{"formula": "MeNHNH2 adsorbed on α-cristobalite SiO2(101) with 4.9 single silanols per nm²", "case": "molecularly adsorbed at 0.61 per nm²", "xc": "r2SCAN+rVV10", "remark": "this method missed its lab check", "binding energy to the surface (negative if bound) [eV]": -1.01}
{"formula": "second transition state in the aqueous oxidation of the Si-Si bond of SiH3-SiH3 (a cluster model of silicon) by H2O2 with F⁻", "case": "3 further explicit waters, etchant at 1 mol/L, its parts already together, multistep oxidation; at this point: Si-O forms, Si-Si breaks, O-O breaks and H transfer", "xc": "ωB97M-V/SMD//B3LYP-D4", "bond order (Wiberg) of the Si–Si linkage to the departing fragment": 0.74, "IAO atomic charge at the Si centre [e]": 0.65, "IAO charge on the leaving Si [e]": 0.32}
{"formula": "substrate-free ZrO2 film with a thickness of 6 cation layers, cut parallel to the (001) plane of the polar Pca21 crystal", "case": "unpassivated film, in-plane lattice biaxially strained by +1.5%, c is the polar axis, surface names follow its pre-relaxation polarization", "xc": "r2SCAN+rVV10", "remark": "this method missed its lab check; the film left that phase as it relaxed, and what it became depends on the search", "cation layer 1–2 spacing change vs. bulk (layer 1 at the positive polar face) [%]": -11.2, "cation layer 2–3 spacing change vs. bulk (layer 1 at the positive polar face) [%]": 12.0, "cation layer 3–4 spacing change vs. bulk (layer 1 at the positive polar face) [%]": -9.5, "cation layer 4–5 spacing change vs. bulk (layer 1 at the positive polar face) [%]": 12.0, "cation layer 5–6 spacing change vs. bulk (layer 1 at the positive polar face) [%]": -11.2}
{"formula": "silicon", "sg": "Fd-3m, #227", "case": "Si-site Ga at the (111) ESF, defect charge 0, associated charge carrier included, high-doping limit", "xc": "PBEsol on rescaled r2SCAN geometries (VASP)", "remark": "not checked against measurements", "segregation energy at the site closest to the fault plane (negative = bound) [eV]": -0.065, "ΔE_seg (most favorable site near the fault, negative = segregation favored) [eV]": -0.080}
{"formula": "substitutional chlorine impurity (Cl_O) in amorphous In-Ga-Zn-O of composition In:Ga:Zn = 2:3:1", "case": "site average, E_F at the conduction-band edge, referenced to ½Cl2 and ½O2", "xc": "HISS", "remark": "a learned potential made the glass; not checked against measurements", "energy required to form the defect in charge state +1 [eV]": 2.59}
{"formula": "dinickel silicide", "sg": "Pnma, #62", "case": "freestanding 0.35-nm-thick (001)-oriented thin film, 6 atomic layers thick, terminated on each side by Ni 0.64 Å above the next Si plane before relaxation, current in the [010] direction at 300 K", "xc": "RPBE on rescaled r2SCAN geometries", "remark": "not checked against measurements", "ballistic conductance normalised to width [G₀/nm]": 5.48, "G_ballistic/A [×10¹⁵ S/m²]": 1.19, "ballistic conductance per area normalized to the bulk value": 1.84, "ratio of electrical conductivity to that of the bulk for a common constant relaxation time": 2.33}
{"formula": "Si dangling bond with three Si back-bonds near the SiO2/Si0.75Ge0.25(001) interface, the Si0.75Ge0.25 strained to Si", "case": "0.8 Å into the Si0.75Ge0.25 from interface 2, total charge +1, reaction: Si-H + H on an anion → bare Si + H2", "xc": "HISS + transition-state theory with a kT/h prefactor", "remark": "one path at one site in one model; the H2 is bound to the site; the reactants have a lower arrangement; the same calculation in HSE06 missed its lab check", "decadic logarithm of the forward rate constant in 1/s, corrected for zero-point energy, at 125 °C": 9.9, "decadic logarithm of the forward rate constant in 1/s, corrected for zero-point energy, at 400 °C": 11.3}
{"formula": "the reaction CCCHO* → CCCO* + H* on Rh(211)", "xc": "RPBE//rev-vdW-DF2", "remark": "not checked against measurements", "reaction energy with each species adsorbed separately [eV]": -0.67}